{"compound": "Ag3 As1 Se4", "space_group": "P-43m, no. 215", "method": "HSE03", "theoretical E_g [eV]": 0.00}
{"compound": "Mo1 Ru12", "space_group": "Im-3, no. 204", "system": "+1.5% (001) biaxial strain", "method": "DFT (r2SCAN)", "theoretical E_g [eV]": 0.00}
{"compound": "FeMgIn3", "space_group": "Pm-3m", "method": "DFT (r2SCAN)", "remark": "not the ground state; doubtful", "formation energy [eV/atom]": 0.35}
{"compound": "CoC6N6H3", "space_group": "P-31m", "method": "DFT (r2SCAN)", "average volume per atom [Å³/atom]": 12.4}